Relaxed structures from a DFT study of these cases:
- tetrakis(dimethylamido)hafnium adsorbed on a full inhibitor layer of (dimethylamino)dimethyl(octyl)silane (bound by SiMe2(nOct)(NMe2) + H* → SiC10H23* + C2H7N; 2.8 per nm²) on amorphous SiO2 with 4.1 OH per nm²
- the reaction O-H* + Hf(NMe2)4 → O-Hf(NMe2)3* + HNMe2 (Hf(NMe2)4 = tetrakis(dimethylamido)hafnium) at a full inhibitor layer of (dimethylamino)dimethyl(octyl)silane (bound by SiMe2(nOct)(NMe2) + H* → SiC10H23* + C2H7N; 2.8 per nm²) on amorphous SiO2 with 4.1 OH per nm²
- the reaction O-[C10H23Si]* + Hf(NMe2)4 → O-Hf(NMe2)3* + [C10H23Si]NMe2 (Hf(NMe2)4 = tetrakis(dimethylamido)hafnium) at a full inhibitor layer of (dimethylamino)dimethyl(octyl)silane (bound by SiMe2(nOct)(NMe2) + H* → SiC10H23* + C2H7N; 2.8 per nm²) on amorphous SiO2 with 4.1 OH per nm²
- tetrakis(dimethylamido)hafnium adsorbed on a full inhibitor layer of (dimethylamino)dimethyl(octyl)silane (bound by SiMe2(nOct)(NMe2) + H* → SiC10H23* + C2H7N; 2.8 per nm²), less one molecule per cell, on amorphous SiO2 with 4.1 OH per nm²
- the reaction O-H* + Hf(NMe2)4 → O-Hf(NMe2)3* + HNMe2 (Hf(NMe2)4 = tetrakis(dimethylamido)hafnium) at a full inhibitor layer of (dimethylamino)dimethyl(octyl)silane (bound by SiMe2(nOct)(NMe2) + H* → SiC10H23* + C2H7N; 2.8 per nm²), less one molecule per cell, on amorphous SiO2 with 4.1 OH per nm²
- the reaction O-[C10H23Si]* + Hf(NMe2)4 → O-Hf(NMe2)3* + [C10H23Si]NMe2 (Hf(NMe2)4 = tetrakis(dimethylamido)hafnium) at a full inhibitor layer of (dimethylamino)dimethyl(octyl)silane (bound by SiMe2(nOct)(NMe2) + H* → SiC10H23* + C2H7N; 2.8 per nm²), less one molecule per cell, on amorphous SiO2 with 4.1 OH per nm²

They can include metastable forms and reference structures, such as a clean host or a free molecule. Learned potentials proposed many of the starting structures, and made any amorphous part.

A slab (C38H102HfN4O60Si32), relaxed in r2SCAN+rVV10 with the first 34 atoms held:
237
Lattice="12.0481 0 0 -0.1842 12.0409 0 0 0 35" pbc="T T F"
H 6.495 8.504 6
H 1.397 2.37 6.221
H 5.891 4.253 6.189
H 11.44 11.547 6.236
O 0.269 11.591 6.618
O 0.771 2.226 6.933
O 8.161 3.645 7.092
H 10.633 4.226 7.212
Si 6.606 3.958 7.436
Si 6.571 8.685 7.449
Si 0.771 0.764 7.654
O 7.192 10.182 7.743
H 2.94 4.14 7.884
Si 9.444 3.98 8.027
O 5.941 2.668 8.147
O 7.549 7.546 8.092
O 5.076 8.57 8.086
O 2.237 0.405 8.21
O 6.488 5.182 8.481
O 9.145 0.083 8.704
O 11.695 0.874 8.784
O 9.067 5.368 8.81
O 3.884 10.753 8.875
O 9.703 2.679 8.951
Si 7.654 6.183 8.968
Si 7.948 10.878 9.001
Si 3.326 0.06 9.346
Si 10.2 1.178 9.301
Si 4.285 9.267 9.312
O 8.806 9.659 9.647
O 2.968 8.441 9.835
O 6.863 11.426 10.101
O 5.329 9.28 10.562
O 2.308 11.819 10.685
Si 3.008 4.298 9.332
O 3.015 5.894 9.464
O 4.471 1.163 9.66
Si 5.361 2.516 9.664
O 4.375 3.744 9.989
O 1.796 3.609 10.163
O 7.308 6.465 10.517
Si 2.858 7.023 10.575
O 6.533 2.634 10.788
O 10.349 1.095 10.904
Si 9.18 9.475 11.22
O 1.417 6.8 11.287
O 10.668 10.007 11.475
O 11.727 3.27 11.568
O 4.136 7.034 11.587
Si 1.293 3.315 11.678
Si 7.091 11.505 11.705
O 9.043 3.171 11.77
O 9.001 7.966 11.754
Si 10.45 2.353 11.934
Si 4.979 8.398 11.919
O 7.957 0.873 12.027
Si 7.603 2.446 11.992
Si 7.666 7.065 11.966
Si 2.001 0.294 12.133
O 8.15 10.358 12.108
O 1.969 1.929 12.22
O 0.306 11.837 12.328
O 6.41 7.95 12.526
O 1.676 4.58 12.659
Si 1.156 6.126 12.741
O 5.842 11.366 12.723
Si 11.424 10.609 12.767
O 4 9.26 12.869
O 7.971 5.901 13.026
O 11.673 6.185 13.291
O 0.292 9.378 13.282
O 2.723 11.606 13.267
O 10.748 1.802 13.418
O 7.067 2.793 13.483
O 1.92 7.159 13.755
O 10.354 11.215 13.844
Si 3.37 10.282 13.959
Si 1.144 8.487 14.332
H 7.922 10.328 14.317
Si 5.932 11.353 14.381
Si 10.259 0.678 14.469
O 9.318 4.191 14.519
Si 8.559 5.631 14.507
O 8.697 0.969 14.739
Si 7.366 1.902 14.837
Si 11.256 6.545 14.843
O 9.657 6.789 14.885
O 2.297 9.471 14.88
O 7.141 10.402 14.876
O 4.547 10.749 14.941
O 6.173 0.814 14.951
H 10.135 4.138 15.032
H 5.078 7.689 15.012
O 0.021 7.877 15.346
H 4.38 4.829 15.392
O 7.372 5.585 15.581
O 11.075 0.804 15.843
O 11.64 5.285 15.771
H 2.118 3.572 16.033
C 5.524 7.766 16.007
H 6.313 8.518 15.96
H 7.496 3.738 16.064
O 7.336 2.79 16.177
H 10.157 9.761 16.21
H 1.304 11.776 16.314
H 0.729 2.55 16.421
C 4.76 4.854 16.418
Si 6.126 6.108 16.564
H 5.083 3.847 16.685
H 4.747 8.142 16.681
C 1.371 3.35 16.799
H 0.825 10.201 16.897
H 8.859 10.734 16.915
H 2.137 6.531 17.018
C 9.898 10.418 17.045
H 3.928 5.127 17.072
Si 0.352 4.852 17.196
C 0.809 11.266 17.151
Si 11.079 11.853 17.176
H 3.504 11.66 17.375
H 1.903 2.971 17.677
H 8.817 6.888 17.721
C 1.389 6.293 17.787
H 0.758 7.187 17.87
H 10.349 3.726 18.002
H 9.948 9.815 17.957
H 3.168 10.043 17.952
C 3.099 11.104 18.23
C 6.865 6.135 18.279
H 7.732 8.127 18.307
H 5.782 11.514 18.318
C 11.034 4.479 18.403
C 1.637 11.484 18.418
H 7.187 5.109 18.509
C 8.046 7.089 18.478
H 10.458 5.384 18.604
H 1.768 0.495 18.726
C 10.897 0.842 18.682
H 9.872 1.221 18.662
H 11.573 1.697 18.749
H 3.836 7.214 18.765
H 6.077 6.361 19.009
H 5.793 2.612 19.133
H 2.621 5.065 19.085
C 2.083 6.021 19.126
H 5.512 9.943 19.053
H 1.211 10.906 19.249
C 5.424 11.024 19.234
H 4.96 4.167 19.275
H 10.655 7.544 19.281
H 8.154 11.251 19.292
H 11.412 4.107 19.359
H 4.061 2.657 19.505
C 3.069 7.107 19.544
C 3.96 11.375 19.454
H 11.02 0.253 19.595
H 2.553 8.076 19.589
H 4.061 0.393 19.731
C 5.016 3.153 19.699
H 1.325 5.906 19.913
C 8.662 6.961 19.869
H 9.708 8.844 19.976
H 8.879 5.903 20.064
C 9.933 7.776 20.077
H 1.393 2.47 20.162
H 7.707 9.805 20.172
C 7.744 10.899 20.246
H 3.573 10.812 20.315
C 6.32 11.417 20.401
H 6.509 0.47 20.502
H 5.544 7.928 20.534
H 7.917 7.252 20.622
H 4.214 5.824 20.847
H 7.403 3.341 20.946
C 3.732 6.812 20.882
H 0.498 8.21 20.883
H 6.551 4.894 21.036
N 5.297 3.181 21.116
H 2.114 3.8 21.078
H 1.443 0.159 21.208
C 1.575 2.848 21.182
C 4.759 7.856 21.3
H 4.286 8.847 21.33
H 9.675 10.892 21.251
H 5.892 11.032 21.335
H 8.951 0.351 21.443
C 6.544 3.857 21.406
C 10.578 7.52 21.432
C 8.671 11.304 21.383
H 10.835 6.454 21.511
H 0.593 3.077 21.628
H 2.959 6.737 21.658
C 11.822 8.357 21.696
H 11.557 9.423 21.677
N 2.335 1.912 21.979
C 1.664 0.648 22.168
H 9.841 7.713 22.223
H 7.162 8.731 22.293
H 8.292 10.951 22.346
H 6.727 3.895 22.487
H 5.88 6.572 22.611
C 5.397 7.557 22.649
H 2.355 8.928 22.556
H 0.709 0.764 22.706
Hf 4.112 2.6 22.669
H 2.115 12.011 22.742
H 7.009 1.198 22.856
H 0.774 6.981 23.004
C 0.438 8.024 23.027
C 6.41 8.607 23.082
H 5.902 9.575 23.167
H 1.872 4.661 23.382
H 4.611 7.477 23.41
C 1.61 8.939 23.356
H 1.271 9.971 23.476
C 6.502 0.807 23.739
N 5.12 1.214 23.746
H 6.421 11.753 23.721
H 11.738 8.085 23.826
N 3.813 4.14 23.993
H 2.827 6.015 24.009
C 2.619 4.94 24.131
H 7.636 7.321 24.324
H 2.108 8.641 24.281
C 7.097 8.27 24.397
H 7.039 1.165 24.634
H 7.815 9.041 24.687
C 4.395 0.699 24.891
H 3.366 1.082 24.907
H 5.684 3.85 24.908
H 5.14 5.538 24.882
H 4.148 11.641 24.875
C 4.803 4.495 24.988
H 2.154 4.813 25.122
H 6.368 8.173 25.207
H 4.866 0.992 25.842
H 4.407 4.385 26.011

A slab (C30H78O60Si32), relaxed in r2SCAN+rVV10 with the first 34 atoms held:
200
Lattice="12.0481 0 0 -0.1842 12.0409 0 0 0 32.5" pbc="T T F"
H 6.495 8.504 6
H 1.397 2.37 6.221
H 5.891 4.253 6.189
H 11.44 11.547 6.236
O 0.269 11.591 6.618
O 0.771 2.226 6.933
O 8.161 3.645 7.092
H 10.633 4.226 7.212
Si 6.606 3.958 7.436
Si 6.571 8.685 7.449
Si 0.771 0.764 7.654
O 7.192 10.182 7.744
H 2.94 4.14 7.884
Si 9.444 3.98 8.027
O 5.941 2.668 8.148
O 7.549 7.546 8.092
O 5.076 8.57 8.086
O 2.237 0.405 8.21
O 6.488 5.182 8.481
O 9.145 0.083 8.704
O 11.695 0.874 8.784
O 9.067 5.368 8.81
O 3.884 10.753 8.875
O 9.703 2.679 8.951
Si 7.654 6.183 8.968
Si 7.948 10.878 9.001
Si 3.326 0.06 9.347
Si 10.2 1.178 9.301
Si 4.285 9.267 9.312
O 8.806 9.659 9.647
O 2.968 8.441 9.835
O 6.863 11.426 10.101
O 5.329 9.28 10.562
O 2.308 11.819 10.685
Si 3.009 4.299 9.332
O 3.015 5.895 9.467
O 4.47 1.164 9.66
Si 5.361 2.516 9.664
O 4.376 3.744 9.988
O 1.797 3.612 10.165
O 7.309 6.462 10.518
Si 2.855 7.024 10.578
O 6.531 2.633 10.789
O 10.348 1.096 10.903
Si 9.179 9.473 11.219
O 1.414 6.802 11.289
O 10.669 9.998 11.471
O 11.725 3.273 11.561
O 4.133 7.036 11.591
Si 1.29 3.318 11.678
Si 7.094 11.506 11.704
O 9.042 3.172 11.767
O 8.996 7.966 11.755
Si 10.45 2.356 11.931
Si 4.977 8.4 11.919
O 7.959 0.874 12.027
Si 7.603 2.447 11.992
Si 7.662 7.065 11.967
Si 1.998 0.296 12.13
O 8.152 10.359 12.107
O 1.965 1.931 12.22
O 0.303 11.838 12.315
O 6.407 7.952 12.525
O 1.668 4.582 12.661
Si 1.149 6.129 12.743
O 5.842 11.37 12.719
Si 11.425 10.609 12.757
O 3.997 9.264 12.867
O 7.961 5.905 13.034
O 11.666 6.193 13.294
O 0.297 9.383 13.279
O 2.714 11.608 13.267
O 10.751 1.808 13.415
O 7.072 2.791 13.485
O 1.913 7.16 13.759
O 10.357 11.218 13.831
Si 3.366 10.284 13.957
Si 1.14 8.492 14.335
H 7.917 10.322 14.326
Si 5.929 11.351 14.376
Si 10.268 0.678 14.462
O 9.326 4.197 14.507
Si 8.556 5.632 14.51
O 8.705 0.959 14.733
Si 7.376 1.896 14.836
Si 11.249 6.553 14.846
O 9.65 6.793 14.889
O 2.295 9.474 14.882
O 7.125 10.385 14.87
O 4.542 10.755 14.938
O 6.182 0.809 14.952
H 10.135 4.141 15.032
H 5.006 7.605 15
O 0.013 7.887 15.347
H 4.432 4.706 15.385
O 7.377 5.569 15.594
O 11.088 0.795 15.837
O 11.638 5.3 15.778
H 6.281 8.459 15.87
H 2.093 3.578 15.977
C 5.49 7.715 15.975
H 7.507 3.732 16.059
H 10.038 9.791 16.089
O 7.36 2.783 16.176
H 1.177 11.42 16.234
H 0.727 2.549 16.42
C 4.769 4.795 16.423
Si 6.109 6.073 16.562
H 4.742 8.122 16.662
C 1.375 3.357 16.77
H 5.09 3.808 16.759
H 8.758 10.783 16.8
C 9.781 10.427 16.941
H 3.907 5.096 17.024
H 2.145 6.533 17.013
Si 0.362 4.854 17.191
H 0.663 10.035 17.164
C 0.708 11.131 17.184
H 3.461 11.497 17.237
Si 11.011 11.807 17.154
H 1.939 2.989 17.631
H 8.758 6.886 17.669
C 1.409 6.286 17.79
H 9.791 9.788 17.826
H 0.78 7.179 17.891
H 10.381 3.7 17.998
H 3.053 9.998 18.041
H 7.669 8.127 18.235
C 3.05 11.089 18.168
H 5.8 11.47 18.23
C 6.83 6.129 18.284
C 1.615 11.572 18.335
H 1.802 0.625 18.415
C 11.052 4.464 18.4
C 8.003 7.101 18.436
H 7.158 5.112 18.538
H 9.813 1.206 18.614
H 10.458 5.358 18.601
C 10.817 0.775 18.668
H 3.833 7.247 18.722
H 11.53 1.593 18.789
H 6.04 6.373 19.004
H 5.427 9.945 19.011
H 2.666 5.047 19.054
C 2.125 6 19.115
H 10.599 7.619 19.057
C 5.396 11.034 19.152
H 1.213 11.203 19.287
H 8.149 11.217 19.288
C 3.949 11.473 19.332
H 11.435 4.097 19.355
H 4.102 0.52 19.473
C 3.111 7.086 19.533
H 10.867 0.155 19.567
H 2.583 8.039 19.655
H 9.662 8.949 19.696
C 8.669 7.048 19.809
H 1.382 5.868 19.913
C 9.927 7.902 19.879
H 8.917 6.007 20.05
H 7.646 9.784 20.156
C 7.697 10.877 20.226
H 0.495 8.355 20.274
H 3.553 11.035 20.259
C 6.279 11.418 20.331
H 6.493 0.47 20.423
H 5.509 8.077 20.469
H 7.956 7.37 20.577
H 4.41 5.803 20.665
C 3.856 6.739 20.815
H 11.695 9.708 20.995
C 10.688 7.817 21.193
C -0.086 8.654 21.155
C 4.819 7.821 21.284
H 9.566 10.818 21.347
H 5.825 11.047 21.259
H 8.902 0.322 21.431
H 10.947 6.77 21.403
C 8.577 11.28 21.401
H 4.261 8.741 21.5
H 3.13 6.533 21.611
H 10.037 8.145 22.011
H 7.203 8.815 22.155
H 1.734 9.071 22.213
H 6.197 6.5 22.265
C 0.792 8.544 22.398
H 8.125 10.979 22.35
C 5.625 7.406 22.507
H 1.057 7.493 22.557
C 6.582 8.485 22.995
H 4.943 7.126 23.32
H 6.008 9.365 23.308
H 11.891 10.144 23.509
C 0.14 9.103 23.656
H 8.089 7.167 23.82
H 11.293 8.541 23.929
C 7.479 8.018 24.133
H 8.156 8.809 24.462
H 0.823 9.067 24.506
H 6.89 7.702 24.997

A slab (C30H78O60Si32), relaxed in r2SCAN+rVV10 with the first 34 atoms held:
200
Lattice="12.0481 0 0 -0.1842 12.0409 0 0 0 32.5" pbc="T T F"
H 6.495 8.504 6
H 1.397 2.37 6.221
H 5.891 4.253 6.189
H 11.44 11.547 6.236
O 0.269 11.591 6.618
O 0.771 2.226 6.933
O 8.161 3.645 7.092
H 10.633 4.226 7.212
Si 6.606 3.958 7.436
Si 6.571 8.685 7.449
Si 0.771 0.764 7.654
O 7.192 10.182 7.744
H 2.94 4.14 7.884
Si 9.444 3.98 8.027
O 5.941 2.668 8.148
O 7.549 7.546 8.092
O 5.076 8.57 8.086
O 2.237 0.405 8.21
O 6.488 5.182 8.481
O 9.145 0.083 8.704
O 11.695 0.874 8.784
O 9.067 5.368 8.81
O 3.884 10.753 8.875
O 9.703 2.679 8.951
Si 7.654 6.183 8.968
Si 7.948 10.878 9.001
Si 3.326 0.06 9.347
Si 10.2 1.178 9.301
Si 4.285 9.267 9.312
O 8.806 9.659 9.647
O 2.968 8.441 9.835
O 6.863 11.426 10.101
O 5.329 9.28 10.562
O 2.308 11.819 10.685
Si 3.012 4.301 9.332
O 3.024 5.896 9.474
O 4.471 1.163 9.659
Si 5.363 2.515 9.667
O 4.377 3.743 9.988
O 1.797 3.619 10.164
O 7.299 6.47 10.512
Si 2.858 7.027 10.583
O 6.521 2.628 10.807
O 10.347 1.092 10.9
Si 9.182 9.469 11.217
O 1.416 6.802 11.293
O 10.673 9.997 11.458
O 11.721 3.275 11.553
O 4.13 7.045 11.602
Si 1.285 3.322 11.675
O 8.999 7.961 11.75
Si 7.098 11.498 11.709
O 9.038 3.17 11.756
Si 10.446 2.356 11.922
Si 4.976 8.41 11.924
O 7.963 0.867 12.027
Si 7.605 2.438 12.002
Si 7.658 7.068 11.961
Si 2 0.303 12.128
O 8.16 10.354 12.108
O 1.966 1.937 12.216
O 0.304 11.846 12.304
O 6.41 7.961 12.523
O 1.659 4.581 12.666
Si 1.145 6.129 12.745
Si 11.443 10.602 12.737
O 5.861 11.357 12.743
O 3.994 9.28 12.867
O 7.946 5.892 13.011
O 0.339 9.378 13.217
O 11.661 6.201 13.292
O 2.716 11.622 13.27
O 10.747 1.795 13.397
O 7.107 2.766 13.511
O 1.915 7.153 13.768
O 10.391 11.189 13.839
Si 3.365 10.299 13.962
Si 1.146 8.5 14.31
H 7.927 10.294 14.398
Si 5.943 11.331 14.402
Si 10.31 0.657 14.453
O 9.365 4.211 14.474
Si 8.555 5.623 14.482
O 8.747 0.911 14.755
Si 11.219 6.592 14.831
H 4.74 7.323 14.752
Si 7.427 1.863 14.856
O 9.618 6.817 14.853
O 2.285 9.487 14.879
O 7.113 10.337 14.909
O 6.222 0.789 14.978
H 10.156 4.166 15.028
H 4.664 4.319 14.996
O 4.538 10.761 14.95
O -0.012 7.931 15.306
H 6.032 8.264 15.519
O 7.378 5.521 15.566
H 1.915 3.581 15.708
C 5.269 7.503 15.691
O 11.191 0.824 15.777
O 11.593 5.376 15.811
H 7.568 3.705 16.071
C 4.753 4.531 16.065
O 7.45 2.752 16.195
H 1.793 0.219 16.268
H 0.58 2.596 16.292
H 10.636 9.803 16.318
H 3.766 4.829 16.423
Si 5.956 5.915 16.356
H 4.541 7.92 16.395
C 1.3 3.362 16.586
H 5.036 3.606 16.57
H 2.205 6.56 16.739
H 1.397 10.661 16.932
Si 0.433 4.903 17.142
C 1.199 11.72 17.132
C 10.416 10.441 17.176
H 9.338 10.635 17.188
Si 11.396 12.019 17.159
H 1.96 2.944 17.35
H 4.005 0.522 17.388
C 1.671 6.214 17.635
H 8.368 6.956 17.58
H 0.45 7.986 17.79
H 3.714 10.941 18.033
C 6.483 6.057 18.142
H 7.178 8.106 18.136
H 2.907 8.61 18.075
H 10.657 9.873 18.076
H 10.461 3.934 18.201
H 2.427 5.688 18.234
C 7.583 7.105 18.333
C 3.473 11.988 18.255
C 2.147 0.101 18.39
C 1.143 7.42 18.42
H 10.059 1.394 18.461
C 11.224 4.66 18.493
H 6.846 5.072 18.464
H 6.327 0.804 18.622
C 11.084 1.044 18.599
H 1.92 1.143 18.637
H 11.728 1.917 18.708
H 10.72 5.609 18.694
H 5.621 6.287 18.78
C 2.254 8.345 18.917
H 10.057 7.963 18.988
H 5.935 11.185 19.15
H 0.562 7.075 19.285
H 1.817 9.287 19.268
H 1.616 11.558 19.253
C 5.91 0.186 19.427
H 11.669 4.318 19.43
C 4.404 0.391 19.504
H 11.123 0.481 19.536
H 8.907 9.127 19.601
H 4.191 1.45 19.7
H 3.514 6.789 19.734
C 8.238 7.094 19.709
H 4.891 8.863 19.712
C 9.339 8.139 19.801
H 8.65 6.097 19.908
H 8.535 1.037 19.974
C 3.08 7.745 20.048
H 11.768 9.194 20.247
H 8.165 11.365 20.276
H 3.828 11.883 20.371
H 7.484 7.275 20.482
C 4.197 8.656 20.538
C 8.12 0.317 20.684
C 6.61 0.5 20.742
H 3.773 9.625 20.827
H 2.411 7.513 20.886
H 6.384 1.531 21.042
H 10.63 10.262 21.048
C 10.092 8.183 21.122
C 11.139 9.293 21.139
H 10.58 7.216 21.301
H 5.411 7.112 21.416
H 6.735 9.268 21.431
H 6.012 11.9 21.528
C 4.967 8.07 21.714
H 9.379 8.325 21.941
H 9.879 0.398 21.965
C 8.793 0.482 22.039
C 6.057 8.991 22.249
H 0.756 10.071 22.25
H 0.51 8.347 22.448
C -0.017 9.306 22.377
H 8.566 1.459 22.472
H 4.266 7.836 22.525
H 5.598 9.926 22.587
H 8.262 11.761 22.742
H 7.334 7.442 23.072
C 6.848 8.368 23.391
H 10.71 10.502 23.611
C 11.271 9.566 23.672
H 7.625 9.042 23.759
H 10.558 8.768 23.887
H 6.194 8.123 24.23
H -0.099 9.638 24.524

A slab (C38H102HfN4O60Si32), relaxed in r2SCAN+rVV10 with the first 34 atoms held:
237
Lattice="12.0481 0 0 -0.1842 12.0409 0 0 0 35" pbc="T T F"
H 6.495 8.504 6
H 1.397 2.37 6.221
H 5.891 4.253 6.189
H 11.44 11.547 6.236
O 0.269 11.591 6.618
O 0.771 2.226 6.933
O 8.161 3.645 7.092
H 10.633 4.226 7.212
Si 6.606 3.958 7.436
Si 6.571 8.685 7.449
Si 0.771 0.764 7.654
O 7.192 10.182 7.743
H 2.94 4.14 7.884
Si 9.444 3.98 8.027
O 5.941 2.668 8.147
O 7.549 7.546 8.092
O 5.076 8.57 8.086
O 2.237 0.405 8.21
O 6.488 5.182 8.481
O 9.145 0.083 8.704
O 11.695 0.874 8.784
O 9.067 5.368 8.81
O 3.884 10.753 8.875
O 9.703 2.679 8.951
Si 7.654 6.183 8.968
Si 7.948 10.878 9.001
Si 3.326 0.06 9.346
Si 10.2 1.178 9.301
Si 4.285 9.267 9.312
O 8.806 9.659 9.647
O 2.968 8.441 9.835
O 6.863 11.426 10.101
O 5.329 9.28 10.562
O 2.308 11.819 10.685
Si 3.004 4.276 9.328
O 2.992 5.871 9.479
O 4.476 1.159 9.66
Si 5.373 2.511 9.682
O 4.373 3.735 9.994
O 1.778 3.551 10.111
O 7.29 6.466 10.51
Si 2.839 7.022 10.566
O 10.323 1.093 10.908
O 6.509 2.614 10.857
O 1.378 6.829 11.249
Si 9.17 9.463 11.216
O 10.658 9.99 11.464
Si 1.273 3.295 11.632
O 11.705 3.255 11.569
O 4.116 7.029 11.583
O 8.985 7.958 11.748
Si 7.081 11.495 11.703
O 9.016 3.147 11.837
Si 4.966 8.392 11.911
Si 10.43 2.336 11.959
Si 7.653 7.052 11.961
Si 1.978 0.287 12.124
O 7.925 0.852 12.105
Si 7.571 2.431 12.092
O 8.135 10.34 12.104
O 1.944 1.921 12.209
O 0.29 11.814 12.314
O 6.391 7.932 12.529
O 1.702 4.589 12.552
Si 1.147 6.117 12.689
O 5.8 11.315 12.673
O 3.976 9.259 12.849
Si 11.398 10.596 12.761
O 7.985 5.879 12.997
O 11.69 6.107 13.295
O 0.243 9.354 13.296
O 2.693 11.607 13.266
O 10.748 1.789 13.442
O 7.074 2.77 13.602
O 1.925 7.146 13.698
O 10.316 11.211 13.812
Si 3.341 10.277 13.939
H 7.795 10.122 14.153
Si 1.131 8.452 14.303
Si 5.911 11.308 14.322
Si 10.28 0.655 14.5
H 4.392 5.296 14.466
Si 8.476 5.733 14.536
H 2.19 3.825 14.654
O 9.094 4.238 14.698
Si 11.26 6.472 14.845
O 7.116 10.342 14.802
O 6.191 0.753 14.899
O 8.753 1.002 14.874
O 9.685 6.793 14.858
H 4.768 7.984 14.871
O 2.271 9.453 14.851
O 4.512 10.761 14.921
Si 7.373 1.881 14.982
H 0.897 2.703 15.096
H 5.261 4.004 15.277
O 0.062 7.789 15.335
H 9.764 4.152 15.387
C 4.717 4.936 15.448
C 1.669 3.372 15.493
O 7.274 6.094 15.51
O 11.205 0.685 15.824
O 11.582 5.231 15.826
C 5.091 7.905 15.908
H 2.385 2.741 16.026
H 3.815 4.738 16.025
H 10.513 9.512 15.99
H 5.821 8.694 16.089
Si 5.801 6.232 16.227
O 7.211 2.576 16.403
H 9.085 10.444 16.426
H 2.179 6.623 16.505
H 4.22 8.096 16.541
Si 0.826 4.562 16.648
H 1.577 11.726 16.669
H 4.794 2.912 16.836
H 0.989 10.094 16.784
C 10.087 10.163 16.754
H 4.659 0.597 16.893
H 6.619 11.705 16.98
Si 11.171 11.64 17.09
C 0.907 11.08 17.249
H 8.364 4.758 17.27
C 1.801 6.007 17.326
H 3.093 1.221 17.449
H 9.911 3.934 17.386
C 4.163 1.169 17.676
H 11.549 2.776 17.667
H 7.983 7.195 17.703
H 9.982 9.567 17.666
N 4.751 2.517 17.772
H 2.692 5.636 17.838
H 0.793 7.848 17.874
H 7.644 10.588 17.87
C 9.12 4.41 17.971
C 6.821 11.303 17.973
C 0.194 3.525 18.05
C 6.128 6.134 18.069
H 2.927 3.502 18.159
C 0.968 6.864 18.314
H 3.488 10.693 18.283
H 5.934 10.733 18.291
H 6.502 5.15 18.382
C 7.171 7.202 18.44
H 6.713 8.196 18.367
Hf 6.979 2.274 18.482
H 1.022 2.979 18.509
H 9.567 5.293 18.452
H -0.034 6.44 18.473
H 2.605 9.216 18.537
H 4.283 0.665 18.635
H 9.861 0.912 18.569
C 3.909 3.373 18.613
H 5.204 6.311 18.634
C 10.831 0.418 18.673
C 1.382 10.975 18.701
H 11.742 4.089 18.836
H 4.374 4.346 18.753
N 7.334 0.324 18.903
N 8.539 3.511 18.949
C 2.704 10.243 18.901
H 11.555 1.147 19.034
H 1.457 11.977 19.142
H 9.649 7.902 19.239
H 0.623 10.456 19.303
H 10.55 11.694 19.448
H 2.691 7.33 19.494
H 3.788 2.908 19.589
C 1.655 7.018 19.668
C 7.782 7.032 19.824
H 2.001 4.902 19.935
H 8.154 6.009 19.928
H 10.263 2.895 20.043
H 8.538 9.037 19.978
H 8.546 11.218 19.985
C 8.922 8.011 20.055
H 5.212 9.86 20.111
C 9.31 3.423 20.174
H 1.186 7.829 20.237
C 7.653 11.833 20.151
N 6.179 2.566 20.404
C 3.106 10.251 20.372
C 1.668 5.763 20.528
H 4.266 8.432 20.465
H 5.386 0.625 20.609
H 9.544 4.424 20.57
H 7.011 7.158 20.592
H 6.91 11.192 20.648
H 6.786 4.558 20.663
H 11.316 8.975 20.651
C 4.379 9.492 20.721
H 3.214 11.293 20.702
H 8.1 0.597 20.838
H 8.738 2.89 20.936
H 0.647 5.526 20.853
H 2.278 9.842 20.965
C 5.407 1.583 21.131
C 6.15 3.812 21.137
H 5.131 4.232 21.209
H 4.359 1.898 21.296
H 3.602 6.117 21.389
H 10.111 6.844 21.414
C 9.651 7.842 21.379
C 10.73 8.903 21.576
C 2.581 5.908 21.739
H 10.253 9.883 21.709
H 2.912 3.809 22.049
H 6.808 9.116 21.959
H 5.824 1.407 22.138
H 6.498 3.676 22.175
H 8.93 7.875 22.204
C 4.735 9.622 22.197
H 2.281 6.789 22.321
H 5.788 7.764 22.411
H 4.891 10.683 22.436
C 2.609 4.683 22.64
H 0.127 7.672 22.576
C 5.969 8.829 22.603
C 11.673 8.632 22.744
H 3.881 9.298 22.805
H 0.414 9.392 22.752
H 1.596 4.466 23.001
H 4.541 5.135 23.458
C 3.553 4.835 23.825
H 4.075 2.745 24.025
C 10.978 8.609 24.1
C 6.351 9.027 24.063
H 10.256 7.794 24.166
H 7.232 8.442 24.333
H 10.439 9.543 24.277
H 6.571 10.077 24.27
H 3.201 5.655 24.462
C 3.681 3.556 24.641
H 5.536 8.725 24.725
H 11.697 8.478 24.911
H 2.709 3.237 25.027
H 4.351 3.685 25.492
